According to r2SCAN shifted to the HSE06 gap, Cr<sub>3</sub>NiNa<sub>3</sub>S<sub>8</sub> (space group R-3m, rhombohedral) has a n(E ⊥ c) at 589 nm of 2.98 and a n<sub>c</sub>(589 nm) of 2.52.

According to r2SCAN+U shifted to the HSE06 gap, InMnF<sub>5</sub> (space group Immm, orthorhombic) has an index of refraction along a at a wavelength of 589 nm of 1.47, a refractive index at 589 nm for light polarized along b of 1.46 and a n<sub>c</sub>(589 nm) of 1.47.

According to r2SCAN+rVV10 shifted to the HSE06 gap, ZrSe2S (space group P21/m) has a refractive index at 589 nm normal to the ab plane of 3.09, a refractive index at 589 nm for light polarized along b of 3.34 and an index of refraction along a at a wavelength of 589 nm of 3.72.

At the r2SCAN shifted to the HSE06 gap level, Er<sub>2</sub>BaS<sub>4</sub> (space group Pnma, orthorhombic) shows an index of refraction along a at a wavelength of 589 nm of 2.41, a refractive index at 589 nm for light polarized along b of 2.47 and a n<sub>c</sub>(589 nm) of 2.45.

At the r2SCAN+rVV10 shifted to the HSE06 gap level, C<sub>11</sub>H<sub>14</sub>N<sub>3</sub>O<sub>5</sub>P (space group P-1, triclinic) shows a refractive index at 589 nm for light polarized at 25° to b of 1.56, a RI at 589 nm (vibration direction 20° from a) of 1.69 and a principal refractive index at 589 nm (axis inclined 7° to c) of 1.85.

In the lab, Li2CO3 (C2/c) shows a refractive index of 1.43 (monoclinic, at 589 nm, lower of two listed values). According to r2SCAN shifted to the HSE06 gap, zabuyelite (Li<sub>2</sub>CO<sub>3</sub>) has a principal refractive index at 589 nm (axis inclined 4° to c) of 1.44, a refractive index (589 nm, nearly ⊥ bc plane) of 1.60 and a refractive index at 589 nm for light polarized along b of 1.61.

According to r2SCAN+rVV10 shifted to the HSE06 gap, Li2Tl3Br5 (space group Immm) has an index of refraction along a at a wavelength of 589 nm of 2.26, a refractive index at 589 nm for light polarized along b of 2.29 and a n<sub>c</sub>(589 nm) of 2.22.

At the r2SCAN+U+rVV10 shifted to the HSE06 gap level, VRbBr<sub>3</sub> (space group P6<sub>3</sub>/mmc, hexagonal) shows a n(E ⊥ c) at 589 nm of 1.85 and a n<sub>c</sub>(589 nm) of 1.90.

According to r2SCAN+U shifted to the HSE06 gap, MnLi<sub>3</sub>TeO<sub>6</sub> (space group C2, monoclinic) has a principal refractive index at 589 nm (axis inclined 3° to c) of 1.79, a refractive index (589 nm, nearly ⊥ bc plane) of 1.89 and a refractive index at 589 nm for light polarized along b of 1.99.

At the r2SCAN shifted to the HSE06 gap level, NaCa2GaF8 (space group Cmmm) shows an index of refraction along a at a wavelength of 589 nm of 1.40, a refractive index at 589 nm for light polarized along b of 1.40 and a n<sub>c</sub>(589 nm) of 1.42.

According to r2SCAN+rVV10 shifted to the HSE06 gap, C<sub>9</sub>H<sub>13</sub>NO<sub>2</sub>S (space group P2<sub>1</sub>, monoclinic) has a RI at 589 nm (vibration direction 15° from a) of 1.62, a refractive index at 589 nm for light polarized along b of 1.75 and a principal refractive index at 589 nm (axis inclined 21° to c) of 1.87.

According to r2SCAN+rVV10 shifted to the HSE06 gap, ScAgTe<sub>2</sub> (space group R-3m, rhombohedral) has a n(E ⊥ c) at 589 nm of 4.49 and a n<sub>c</sub>(589 nm) of 4.04.

According to r2SCAN shifted to the HSE06 gap, NaZnP (space group P4/nmm) has a n(E ⊥ c) at 589 nm of 3.18 and a n<sub>c</sub>(589 nm) of 2.94.

According to r2SCAN shifted to the HSE06 gap, W<sub>2</sub>CuErO<sub>8</sub> (space group P-1, triclinic) has a principal refractive index at 589 nm (axis inclined 8° to c) of 2.15, a refractive index (589 nm, nearly ⊥ bc plane) of 2.44 and a refractive index at 589 nm for light polarized at 28° to b of 2.60.

According to r2SCAN+rVV10 shifted to the HSE06 gap, C<sub>20</sub>H<sub>40</sub>Ag<sub>2</sub>N<sub>2</sub>O<sub>6</sub>S<sub>8</sub> (space group P-1, triclinic) has a principal refractive index at 589 nm (axis inclined 42° to c) of 1.77, a refractive index at 589 nm for light polarized at 39° to b of 1.80 and a RI at 589 nm (vibration direction 30° from a) of 1.86.

At the r2SCAN+rVV10 shifted to the HSE06 gap level, TmPm<sub>2</sub>K<sub>3</sub>Se<sub>6</sub> (space group C2/m, monoclinic) shows a refractive index at 589 nm normal to the ab plane of 2.31, a refractive index at 589 nm for light polarized along b of 2.50 and an index of refraction along a at a wavelength of 589 nm of 2.50.

According to r2SCAN shifted to the HSE06 gap, VNd<sub>3</sub>O<sub>4</sub>Se<sub>3</sub> (space group Pm, monoclinic) has a RI at 589 nm (vibration direction 53° from a) of 2.35, a principal refractive index at 589 nm (axis inclined 37° to c) of 2.46 and a refractive index at 589 nm for light polarized along b of 3.16.

According to r2SCAN+U shifted to the HSE06 gap, SrCrAs<sub>2</sub>O<sub>8</sub> (space group C2/m, monoclinic) has a principal refractive index at 589 nm (axis inclined 15° to c) of 1.94, a refractive index at 589 nm for light polarized at 16° to b of 1.96 and a refractive index (589 nm, nearly ⊥ bc plane) of 2.27.

At the r2SCAN+rVV10 shifted to the HSE06 gap level, InHoPbBr<sub>6</sub> (space group P-31c, trigonal) shows a n(E ⊥ c) at 589 nm of 2.16 and a n<sub>c</sub>(589 nm) of 2.11.

According to r2SCAN shifted to the HSE06 gap, YTlK<sub>2</sub>O<sub>4</sub> (space group P2/m, monoclinic) has a refractive index at 589 nm approximately along c* of 1.96, a refractive index at 589 nm for light polarized along b of 2.10 and a RI at 589 nm (vibration direction 3° from a) of 2.10.

According to r2SCAN+rVV10 shifted to the HSE06 gap, C<sub>24</sub>H<sub>34</sub>Cl<sub>4</sub>N<sub>2</sub>O<sub>4</sub>Ti (space group P-1, triclinic) has a RI at 589 nm (vibration direction 57° from a) of 1.69, a RI at 589 nm (vibration direction 35° from a) of 1.98 and a refractive index at 589 nm for light polarized at 42° to b of 2.12.

At the r2SCAN+rVV10 shifted to the HSE06 gap level, PaSr<sub>2</sub>Na<sub>3</sub>Se<sub>6</sub> (space group C2/m, monoclinic) shows a refractive index at 589 nm approximately along c* of 2.35, a refractive index at 589 nm for light polarized along b of 2.40 and a RI at 589 nm (vibration direction 4° from a) of 2.41.

According to r2SCAN+rVV10 shifted to the HSE06 gap, Cs3Ca2SnCl9 (space group P-3m1) has a n(E ⊥ c) at 589 nm of 1.78 and a n<sub>c</sub>(589 nm) of 1.79.

At the r2SCAN shifted to the HSE06 gap level, GdLi<sub>3</sub>P<sub>2</sub> (space group P-3m1, trigonal) shows a n(E ⊥ c) at 589 nm of 4.06 and a n<sub>c</sub>(589 nm) of 3.71.

At the r2SCAN shifted to the HSE06 gap level, MgNa<sub>2</sub>O<sub>2</sub> (space group P2<sub>1</sub>/c, monoclinic) shows a refractive index at 589 nm for light polarized along b of 1.64, a principal refractive index at 589 nm (axis inclined 12° to c) of 1.65 and a RI at 589 nm (vibration direction 17° from a) of 1.65.

According to r2SCAN shifted to the HSE06 gap, VCuLiO<sub>4</sub> (space group Imma, orthorhombic) has an index of refraction along a at a wavelength of 589 nm of 2.19, a refractive index at 589 nm for light polarized along b of 2.26 and a n<sub>c</sub>(589 nm) of 2.07.

At the r2SCAN shifted to the HSE06 gap level, CeSr<sub>3</sub>Na<sub>2</sub>O<sub>6</sub> (space group C2/m, monoclinic) shows a refractive index at 589 nm for light polarized along b of 1.86, a refractive index (589 nm, nearly ⊥ bc plane) of 1.87 and a principal refractive index at 589 nm (axis inclined 4° to c) of 1.91.

According to r2SCAN shifted to the HSE06 gap, HfAg<sub>2</sub>CaF<sub>8</sub> (space group Pmmm, orthorhombic) has an index of refraction along a at a wavelength of 589 nm of 1.60, a refractive index at 589 nm for light polarized along b of 1.61 and a n<sub>c</sub>(589 nm) of 1.60.

According to r2SCAN+rVV10 shifted to the HSE06 gap, PdCa<sub>2</sub>Cl<sub>8</sub> (space group C2/m, monoclinic) has a RI at 589 nm (vibration direction 23° from a) of 2.24, a refractive index at 589 nm for light polarized along b of 2.46 and a principal refractive index at 589 nm (axis inclined 26° to c) of 2.87.

According to r2SCAN shifted to the HSE06 gap, BaAg2SnS4 (space group I222) has an index of refraction along a at a wavelength of 589 nm of 2.65, a refractive index at 589 nm for light polarized along b of 2.64 and a n<sub>c</sub>(589 nm) of 2.48.

According to r2SCAN shifted to the HSE06 gap, V<sub>3</sub>TlO<sub>8</sub> (space group P2<sub>1</sub>/m, monoclinic) has a principal refractive index at 589 nm (axis inclined 13° to c) of 2.29, a refractive index at 589 nm for light polarized along b of 2.45 and a RI at 589 nm (vibration direction 21° from a) of 2.49.

At the r2SCAN+rVV10 shifted to the HSE06 gap level, KSrAs (space group Pnma) shows an index of refraction along a at a wavelength of 589 nm of 3.01, a refractive index at 589 nm for light polarized along b of 2.77 and a n<sub>c</sub>(589 nm) of 2.77.